HSE run on Cs3RbCr2O8 [P-3m1] finished: computed bandgap = 4.57 eV